{"formula": "monoclinic HfO2", "sg": "P21/c", "case": "tungsten–lutetium defect pair (W_Hf–Lu_Hf), charge +1, atom: Lu with 7 O at 2.13 to 2.35 Å, part of the defect", "xc": "r²SCAN", "net Bader charge on Lu in the ground state [e]": 2.21}